Simulation summary

low-density amorphous structure of InGaZnO$_4$ at 5.53 grams per cubic centimetre, In atom (bonded to 6 O; to 5 O without the defect; 1.72 Å from the defect) at an O vacancy (charge +2; the missing O was bonded to 3 In and 1 Ga; nearest metals In at 1.7 Å, Ga at 2.5 Å, In at 2.5 Å, In at 2.6 Å and Zn at 3.0 Å) by DFT-r2SCAN (remark: not checked against measurements; a learned potential made the glass; includes a lasting rearrangement of the glass; without the cell's charged background, about 0.2 eV higher per unit of positive charge; with the core hole its sign may differ) -> In 1s binding energy shift in the initial-state approximation, relative to the In mean in the pristine film -0.32 eV, defect-induced initial-state shift in the In 1s binding energy of the same atom -0.07 eV